Crystal & Symmetry & System & Functional & Result \\
\hline
Co2NiAl & P4/mmm & -3% uniaxial strain along [110] & mBEEF & average DOS within approximately ±0.2 eV of the Fermi level 0.481 states/eV per atom; average v$_F$ 3.090 10⁵ m/s; spin polarisation near the Fermi level -54.14 %; highest spin moment of any atom 1.593 Bohr magnetons; E(ε) − E(0) 12.75 meV per atom; σ (uniaxial, tension positive) -12.55 GPa \\
Zr6AlGa2N3 & C2/m & - & r²SCAN & average distance from Ga to its 12 nearest neighbors 3.094 Å; average distance from Al to its 12 nearest neighbors 3.097 Å \\